Simulation summary

* KSiBO4 in P6_3: DFT (r2SCAN) V/N 11.7 Å³ per atom
* Rb2NiMnCl6 in P4/mmm: r²SCAN+U+rVV10 theoretical direct gap Eg^dir 2.83 eV
* potassium indium sulfide KIn3S4 in R-3m: r²SCAN+rVV10 V/N 23.4 Å³ per atom
* Cs2AuBrCl6 in C2/m: r²SCAN+rVV10 bulk modulus B0 14 GPa